DFT results

Crystal & Space group & Case & Method & Remark & Result \\
\hline
bare RuAl(110) & - & C atom (bonded to H and 2 C, and to Ru of the surface; one of 5 alike) of intact adsorbed NiCp2, coverage 1.00 per nm² & PBEsol ΔSCF on r2SCAN+rVV10 geometries & its lab check passed, but had no case like this; partly dissociated, with a bond stretched by over 18% & core-level C 1s binding energy (from the Fermi level, calibrated to one measured line) 284.14 eV \\
aqueous oxidation of the Si-B bond of SiF3-BH3⁻ (a cluster model of boron-doped silicon) by peracetic acid & - & 3 further explicit waters, etchant at 1 mol/L, multistep oxidation & r2SCAN-D4/SMD//B3LYP-D4 & this method missed its lab check & Gibbs energy barrier at 25 °C (largest rise from the reactants or any minimum reached first) 79.2 kJ/mol; log10 of the Eyring rate per bond in s⁻¹ (25 °C, 1 mol/L of etchant) -1.1 \\
amorphous indium gallium zinc oxide with an atomic ratio of In:Ga:Zn = 3:2:1 & - & O atom (bonded to 4 In; 3.53 Å from the defect) at an O vacancy (charge 0; the missing O was bonded to 2 In and 1 Ga; nearest metals In at 1.7 Å, In at 1.9 Å, Ga at 2.6 Å, Ga at 3.1 Å and Ga at 3.4 Å) & r²SCAN & such values missed their lab check; a learned potential made the glass & quadrupole coupling C_Q of ¹⁷O 1.80 MHz; field-gradient asymmetry η 0.62 \\
Ta2Si & I4/mcm & free-standing 0.63 nm diameter [100] nanowire, 12 atoms per repeat, as Ta8Si4 & r²SCAN & this method missed its lab check on elements' work functions; magnetic here, unlike the bulk, perhaps spuriously & work function 3.90 eV \\
amorphous In-Ga mixed oxide with a molar In-to-Ga ratio of 1:1 & - & Ga atom (bonded to 4 O; 3.35 Å from the defect) at an O vacancy with one H 2.1 Å away (charge -1; as H on metal; the missing O was bonded to 3 Ga; the metals nearest to the vacant site are Ga at 1.7 Å, In at 1.7 Å, Ga at 2.7 Å, Ga at 3.3 Å and Ga at 3.4 Å) & HSE06 on r2SCAN geometries & such values missed their lab check; a learned potential made the glass; metals trap two of the electrons, and in HSE06 such forms are almost never as stable as charge +1; includes a lasting rearrangement of the glass & quadrupole coupling C_Q of ⁷¹Ga 23.0 MHz \\
amorphous In-Ga mixed oxide with a molar In-to-Ga ratio of 2:1 & - & O atom (bonded to 2 In and 2 Ga; 3.35 Å from the defect) at an O vacancy holding one H (charge +1; as H on metal; the missing O was bonded to 4 In; nearest metals In at 2.2 Å, In at 2.2 Å, In at 2.4 Å, In at 2.6 Å and In at 3.6 Å) & r²SCAN & not checked against measurements; a learned potential made the glass; without the cell's charged background, about 0.2 eV higher per unit of positive charge; with the core hole its sign may differ & initial-state O 1s binding-energy shift (relative to its element's mean in the defect-free film) 0.39 eV; initial-state O 1s binding-energy shift (relative to the same atom without the defect) 0.00 eV \\
beta-trisilicon tetranitride & - & substitutional Tc impurity at the Si site, net spin 2 μB at charge -3 and 3 μB at charge -4, in a metastable form at charge -3 & HISS & one charge is never the lowest (negative U); an unsure charge correction; one vibration describes it poorly; such values missed their lab check & Huang Rhys factor (charge -3, from the geometry of charge -4) 24; effective phonon energy (charge -3, along the -3/-4 configuration coordinate) 55 meV; Huang Rhys factor (charge -4, from the geometry of charge -3) 22; effective phonon energy (charge -4, along the -3/-4 configuration coordinate) 60 meV; emission width at 0 K (electron capture at charge -3) 0.44 eV; emission width at 0 K (hole capture at charge -4) 0.47 eV \\
bare monoclinic HfO2(001) & - & surface Hf atom (bonded to 5 O, and to O and C of the adsorbate; 0.8 Å below the adsorbate-free surface's top heavy atom) beside intact adsorbed CO2, coverage 0.95 per nm² & r2SCAN+rVV10 & the surface is metastable, as it has a lower form & shortest bond length Hf-O 1.92 Å; longest bond length Hf-O 2.41 Å; bond length Hf-O (to the adsorbate) 2.29 Å; bond length Hf-C (to the adsorbate) 2.65 Å \\